DFT results

According to DFT (r2SCAN), a (100)-oriented tetragonal PtFe4 surface (I4/m) (Fe termination above Fe and Pt) has an outward relaxation of surface Fe atoms relative to the slab center of -0.14 angstrom.